- ScCuO3 in P6_3/mmc, #194: r²SCAN+rVV10 scandium quadrupole asymmetry parameter 0.00, ⁴⁵Sc quadrupolar coupling constant C_Q 26.38 MHz
- Cu2ScSi2 in I4/mmm, #139: r²SCAN+rVV10 scandium quadrupole asymmetry parameter 0.00, ⁴⁵Sc quadrupolar coupling constant C_Q 5.79 MHz